| compound | space group | system | functional | lowest optical-branch frequency at the BZ center (negative for an imaginary mode) [cm^-1] |
|---|---|---|---|---|
| C54 TiGe2 | Fddd, #70 | +1% biaxial strain in the (001) plane | GGA-PBEsol | 89.15 |